Compound, System, Theory, Remark, Net Ir growth per cycle (100 °C) [atoms/nm²], Net Ir growth per cycle (200 °C) [atoms/nm²]
thermal Ir ALD (CpIr(COD) + O3) on Ir(100), "doses: 10 Pa for 2 s then 100 Pa for 10 s, with 5 s purges, cod: 1,5-cyclooctadiene", a mean-field microkinetic model on rev-vdW-DF2 (worse than guessing on published processes), "this model missed its lab check; the model has no sink for the precursor's carbon, so any that stays limits growth; no growth of Ir, with solid IrO2 favoured; that may be false, as this functional puts deposition too far uphill", 0.00, 0.00